Calculated properties

Within r2SCAN+rVV10, the reaction O-H* + BCl3 → O-BCl2* + HCl (first ligand exchange) on hydroxylated monoclinic HfO2(-111) surface bearing 2.3 terminal OH and 2.3 bridging OH per nm² (1.31 nm² supercell) (remark: not checked against measurements; includes a rearrangement of the surface; other bonds change too) is found to have an adsorption energy before reaction (negative if bound) of -2.37 eV.

Ni(CH2CHCH2)(CH2CHCH)* → Ni(CH2CHCH2)* + CH2CHCH* on the Ni/Si-terminated NiSi(010) surface (b < a < c) was studied in RPBE//rev-vdW-DF2, where its activation barrier from the adsorbed reactant equals 0.58 eV.

Within DFT-PBEsol, a single manganese adatom at an A-type step, with its square microfacet, on Ru(0001) is found to have an energy at the step's foot relative to the terrace of -1.006 eV.

the reaction CF3C(O)CHC(CF)O* → CF2C(O)CHC(CF)O* + F* on Al/Cu-terminated η2-CuAl(001) (axes b < c < a) was studied in harmonic transition-state theory on r2SCAN+rVV10//rev-vdW-DF2 (remark: the same calculation in rev-vdW-DF2 missed its lab check on barriers), where its log10 of the forward rate constant in s⁻¹ (200 °C) equals 10.2, its log10 of the forward rate constant in s⁻¹ (300 °C) equals 10.6, its log10 of the forward rate constant in s⁻¹ (400 °C) equals 10.9 and its log10 of the backward rate constant in s⁻¹ (300 °C, per site at unit coverages) equals -3.4.